First-principles data

CaMgSn2 (space group P4/mmm) by r²SCAN (remark: metallic, and in good metals electrons carry most of the heat) → bulk over shear modulus 2.07, longitudinal sound speed 3.92 km/s, transverse sound speed 2.13 km/s, mean sound speed 2.37 km/s, Debye temperature 241 K, minimum lattice thermal conductivity 0.53 W/(m K)
FeTa2S6 (space group Cm) by r2SCAN+rVV10 → bulk over shear modulus 1.76, longitudinal sound speed 3.84 km/s, transverse sound speed 2.18 km/s, mean sound speed 2.43 km/s, Debye temperature 274 K, minimum lattice thermal conductivity 0.66 W/(m K)